{"formula": "SrAuAg", "sg": "P-6m2", "xc": "mBEEF", "calculated energy gap [eV]": 0.00}
{"formula": "Ga2Al2As3Sb", "sg": "Cmm2, no. 35", "case": "uniaxially strained by +3% along [010]", "xc": "PBEsol+D3(BJ)", "calculated energy gap [eV]": 0.22}